Computed values

Compound	Space group	Case	Method	Remark	Result
MgCa2Te3	Cmc21	-	r2SCAN+rVV10	-	V/N 30.0 Å3/atom
Mo3CaF20	P-1	-	r2SCAN+U+rVV10	-	G 8 GPa; elastic modulus (E) 20 GPa
Cu2GeI4	P-3m1	-	HSE06 with spin-orbit coupling	-	calculated VBM–CBM gap 1.97 eV
Cu2RuNi9	P-3m1	-	DFT-r2SCAN	-	G 95 GPa; elastic modulus (E) 248 GPa
Pt27Cu5	P4/mmm	-	DFT-r2SCAN	-	calculated VBM–CBM gap 0.00 eV
Ba5SiB2N6	Imm2	-	HSE06 with spin-orbit coupling	-	calculated VBM–CBM gap 1.86 eV
Pd8Al11	P3m1	interstitial He	DFT-r2SCAN	in a cell of 19 atoms	binding energy (BE) of one additional He atom -1.17 eV; change in cell volume induced by one extra helium atom 4.2 Å3
WV	Pm-3m	-	DFT-r2SCAN	-	net magnetic moment μ 0.00 μ_B/atom
Zr9Li2C6O6	C2/m	-	DFT-r2SCAN	-	G 81 GPa; elastic modulus (E) 202 GPa
Cu2Ti2Sc2C3(0001) surface	P-3m1	sites: 1	RPA, on RPBE's structures	-	hydrogen adsorption energy in the random phase approximation -0.08 eV
KZn5V5O17(SO4)	P1	-	r2SCANh	-	calculated VBM–CBM gap 3.82 eV
Zn2TeO4F2	P42/mnm	-	DFT-r2SCAN	-	V/N 11.4 Å3/atom